Formula & Symmetry & Case & Theory & Remark & Result \\
\hline
Cu3Au-type Pt3Sn & - & substitutional Cu impurity at the Sn site (Cu_Sn), site fraction 1/8 & vdW-DF2 & - & electronic density of states near the Fermi level (within about 0.4 eV) 0.616 states/eV per atom \\
magnesium germanium arsenide (MgGeAs2) & I-42d, No. 122 & substitutional Co impurity at the Ge site (Co_Ge), site fraction 1/10 & EV93 & - & theoretical largest energy gap near the Fermi level 0.320 eV; theoretical E_gap (HOMO-LUMO) 0.000 eV \\
Ba2O6RuSr & R-3, No. 148 & - & PBEsol & not the ground state & electronic density of states near the Fermi level (within about 0.4 eV) 0.407 states/eV per atom; DOS spin polarization near EF 68.07 %; largest on-site spin moment 1.059 μB \\
Au2BiNi6SbSn4 & P1, No. 1 & - & PET-OMat-S (machine-learned potential) & - & atomic volume 18.0 Å3/atom \\
Cu3AsS4 & Pmn21 & Se substituting for As, 1 in 4 & HSE06 & - & energy of substitution 2.41 eV \\
Be2Zn3Se5 & R3m & - & r²SCAN & - & formation energy -0.84 eV atom⁻¹ \\
Te8TiZr3 & - & substitutional Cl impurity at the Te site (Cl_Te) (next to 1 Ti and 2 Zr) in a sheet, site fraction 1/24 & r²SCAN & - & theoretical E_gap (HOMO-LUMO) 0.000 eV \\
(110)-oriented PdZn5 surface & Amm2, No. 38 & 4.6 Å thick layer & HSE06 & - & work function Φ 4.43 eV \\